* gas-phase dissociation GaMe2(OiPr)⁺ → GaMe(OiPr)⁺ + CH3: ωB97M-V//ωB97X-D3(BJ) (remark: not checked against measurements) dissociation energy at 0 K 0.92 eV